Simulation summary

AlAs4Ga3Mg4O4 (P1)
functional: r2SCAN+D3(BJ)
remark: doubtful: it includes the strain energy of another functional's geometry
formation energy referenced to the Pca21 phases of MgGaAsO and MgAlAsO: 0.602 meV/atom

CuMo4Nb3 (I4/mmm)
functional: PBEsol
formation energy per atom: 0.13 eV per atom

tetragonal O3PbTi (P4mm), +2% strain applied along the [100] axis
functional: HSE06
calculated lowest direct bandgap: 3.903 eV

BaSrZnN2 (I4mm)
functional: LDA
volume per atom: 19.6 Å^3/atom

AlAs4Ga4N (P1)
functional: PBEsol
Vickers hardness H_V from an empirical formula: 7.317 GPa
longitudinal sound velocity v_l (polycrystalline): 5.336 km/s
transverse wave speed c_T in a polycrystalline solid: 3.047 km/s
Debye temperature from elastic wave velocities: 373.2 K

B7Bi3P2Sb2 (R3m)
functional: PBEsol0
volume per atom: 16.7 Å^3/atom

B2Al4P5As (P3m1)
functional: PBEsol
remark: without LO-TO splitting
maximum zone-center phonon frequency (no LO-TO splitting): 706 1/cm

C6HfSi5 (R3), +3% biaxial strain parallel to (0001)
functional: evGW@r2SCAN
calculated lowest direct bandgap: 3.227 eV